## PtPdSi$_{2}$ (space group Pmn2$_{1}$)
MACE-MPA-0 (machine-learned potential) results
G$_{H}$: 64.80 GPa
isotropic Young's modulus in the Voigt–Reuss–Hill (VRH) scheme: 172.0 GPa
ω$_{max}$(Γ) of the simulation cell: 349.3 cm^-1
ΔE$_{mix}$ vs. Pnma PtSi and Pnma PdSi: -8.791 meV per atom
ν$_{H}$: 0.327
polycrystalline longitudinal elastic wave velocity v$_{l}$: 5.036 km s⁻¹

## Al$_{5}$Cu$_{2}$CoRh$_{2}$ (space group Amm2)
MACE-MPA-0 (machine-learned potential) results
G$_{H}$: 66.40 GPa
isotropic Young's modulus in the Voigt–Reuss–Hill (VRH) scheme: 176.2 GPa
ν$_{H}$: 0.327
polycrystalline longitudinal elastic wave velocity v$_{l}$: 6.197 km s⁻¹
aggregate shear-wave velocity V$_{S}$: 3.144 km s⁻¹
Θ$_{D}$ (elastic): 445.9 K

## AgRbS$_{3}$ (space group C2/c)
PET-OMat-S+D3(BJ) (machine-learned potential) results
G$_{H}$: 7.02 GPa
isotropic Young's modulus in the Voigt–Reuss–Hill (VRH) scheme: 18.87 GPa
ω$_{max}$(Γ) of the simulation cell: 410.5 cm^-1
ν$_{H}$: 0.343
polycrystalline longitudinal elastic wave velocity v$_{l}$: 2.800 km s⁻¹
aggregate shear-wave velocity V$_{S}$: 1.368 km s⁻¹

## BeMgSi$_{2}$As$_{4}$ (space group I$\bar{4}$)
PBEsol results
G$_{H}$: 38.12 GPa
isotropic Young's modulus in the Voigt–Reuss–Hill (VRH) scheme: 97.08 GPa
elastic tensor component C$_{11}$: 106.8 GPa
elastic tensor component C$_{12}$: 51.52 GPa
elastic tensor component C$_{13}$: 54.65 GPa
elastic tensor component C$_{33}$: 107.3 GPa

## Ag$_{2}$Ca$_{3}$ (space group P4/mbm)
PET-OMat-S (machine-learned potential) results
G$_{H}$: 13.50 GPa
isotropic Young's modulus in the Voigt–Reuss–Hill (VRH) scheme: 35.07 GPa
elastic tensor component C$_{11}$: 45.82 GPa
elastic tensor component C$_{12}$: 20.36 GPa
elastic tensor component C$_{13}$: 23.98 GPa
elastic tensor component C$_{33}$: 35.18 GPa

## Cu$_{2}$PtMn (space group I4/mmm)
PET-OMat-S (machine-learned potential) results
G$_{H}$: 60.91 GPa
isotropic Young's modulus in the Voigt–Reuss–Hill (VRH) scheme: 160.6 GPa
elastic tensor component C$_{11}$: 198.4 GPa
elastic tensor component C$_{12}$: 130.1 GPa
elastic tensor component C$_{13}$: 120.2 GPa
elastic tensor component C$_{33}$: 189.0 GPa

## Ir$_{4}$CoY (space group Cmmm)
MACE-MPA-0 (machine-learned potential) results
G$_{H}$: 77.56 GPa
isotropic Young's modulus in the Voigt–Reuss–Hill (VRH) scheme: 207.6 GPa
ω$_{max}$(Γ) of the simulation cell: 247.9 cm^-1
ν$_{H}$: 0.339
polycrystalline longitudinal elastic wave velocity v$_{l}$: 4.579 km s⁻¹
aggregate shear-wave velocity V$_{S}$: 2.262 km s⁻¹

## PbNa$_{2}$GeCl$_{6}$ (space group R3)
PET-OMAD-S (machine-learned potential) results
G$_{H}$: 6.44 GPa
isotropic Young's modulus in the Voigt–Reuss–Hill (VRH) scheme: 17.13 GPa
elastic tensor component C$_{11}$: 23.88 GPa
elastic tensor component C$_{12}$: 12.46 GPa
elastic tensor component C$_{13}$: 13.56 GPa
elastic tensor component C$_{33}$: 23.87 GPa